{"compound": "Sr₂CuPd₃P₄", "space_group": "P4̄m2, No. 115", "system": "+3% biaxial strain in the (001) plane", "method": "MS1", "remark": "doubtful", "density of electronic states g(E) within roughly 0.2 eV on either side of the Fermi level [states/eV per atom]": 0.408}
{"compound": "NbMoPtNi", "space_group": "Pmmm, No. 47", "method": "r2SCAN meta-GGA", "density of electronic states g(E) within roughly 0.2 eV on either side of the Fermi level [states/eV per atom]": 0.742, "average electron speed at the Fermi level [10⁵ m/s]": 3.931}
{"compound": "V₂B", "space_group": "I4/mcm, No. 140", "method": "AM05", "density of electronic states g(E) within roughly 0.2 eV on either side of the Fermi level [states/eV per atom]": 0.615}
{"compound": "rocksalt InAs", "space_group": "Fm3̄m, No. 225", "system": "at 3 GPa", "method": "MS1", "density of electronic states g(E) within roughly 0.2 eV on either side of the Fermi level [states/eV per atom]": 0.524, "average electron speed at the Fermi level [10⁵ m/s]": 8.901}
{"compound": "PtNb₂S₆", "space_group": "C2/m, No. 12", "method": "DFT-LDA", "remark": "doubtful: differences from other cells or methods may come from unequal k-meshes, smearings or other settings", "density of electronic states g(E) within roughly 0.2 eV on either side of the Fermi level [states/eV per atom]": 0.485}
{"compound": "LuNi₃Si₂", "space_group": "P6/mmm, No. 191", "method": "r²SCAN+rVV10", "density of electronic states g(E) within roughly 0.2 eV on either side of the Fermi level [states/eV per atom]": 0.611}
{"compound": "HgSbAs", "space_group": "P3m1, No. 156", "method": "HSE06+D3(BJ)", "density of electronic states g(E) within roughly 0.2 eV on either side of the Fermi level [states/eV per atom]": 0.238}
{"compound": "Ag5Li3", "space_group": "P4/mmm", "system": "-0.5% biaxial strain in the (110) plane", "method": "r2SCAN meta-GGA", "density of electronic states g(E) within roughly 0.2 eV on either side of the Fermi level [states/eV per atom]": 0.328, "ΔE vs. the undeformed cell [meV/atom]": 0.521, "mean in-plane stress (negative in compression) [GPa]": -0.458}
{"compound": "V₃Co", "space_group": "Pm3̄n, No. 223", "system": "+2% biaxial strain in the (110) plane, other dimensions held", "method": "r²SCAN+rVV10", "density of electronic states g(E) within roughly 0.2 eV on either side of the Fermi level [states/eV per atom]": 0.671, "ΔE vs. the undeformed cell [meV/atom]": 15.66, "mean in-plane stress (negative in compression) [GPa]": 9.851}
{"compound": "WCo₂Ni", "space_group": "P4/mmm, No. 123", "method": "BLYP", "remark": "doubtful: the average over energy may be far from the value at the Fermi level itself, and can even change the other way", "density of electronic states g(E) within roughly 0.2 eV on either side of the Fermi level [states/eV per atom]": 0.527}
{"compound": "Hf2Sn", "space_group": "P63/mmc", "method": "mTASK", "density of electronic states g(E) within roughly 0.2 eV on either side of the Fermi level [states/eV per atom]": 0.340}
{"compound": "Sc2TaCo", "space_group": "Imm2", "system": "+2% biaxial strain in the (010) plane, other dimensions held", "method": "r²SCAN-L", "density of electronic states g(E) within roughly 0.2 eV on either side of the Fermi level [states/eV per atom]": 0.844, "average electron speed at the Fermi level [10⁵ m/s]": 2.659}
{"compound": "UCuP₂", "space_group": "I4/mmm, No. 139", "system": "+4.5% biaxial strain in the (001) plane", "method": "HSE06 hybrid DFT", "density of electronic states g(E) within roughly 0.2 eV on either side of the Fermi level [states/eV per atom]": 0.229, "near-EF spin polarization [%]": 23.34, "maximum site-projected spin moment [μ_B]": 1.932}
{"compound": "TiCo7", "space_group": "Fm-3m", "method": "optB86b-vdW", "remark": "doubtful", "density of electronic states g(E) within roughly 0.2 eV on either side of the Fermi level [states/eV per atom]": 1.270, "near-EF spin polarization [%]": -53.11, "maximum site-projected spin moment [μ_B]": 1.577}
{"compound": "Ta₇Mo", "space_group": "R3̄m, No. 166", "system": "+3.6% uniaxial strain along [1-100], other dimensions held", "method": "DFT (PBEsol)", "density of electronic states g(E) within roughly 0.2 eV on either side of the Fermi level [states/eV per atom]": 1.219, "ΔE vs. the undeformed cell [meV/atom]": 19.91, "applied uniaxial stress (σ > 0 for tension) [GPa]": 9.953}
{"compound": "SmIr3B", "space_group": "Pm-3m", "method": "r2SCAN meta-GGA", "density of electronic states g(E) within roughly 0.2 eV on either side of the Fermi level [states/eV per atom]": 1.670, "near-EF spin polarization [%]": 69.22, "Hill shear modulus [GPa]": 97.40, "Hill Young's modulus EH [GPa]": 254.8, "elastic stiffness c11 [GPa]": 415.3, "elastic stiffness c12 [GPa]": 124.6}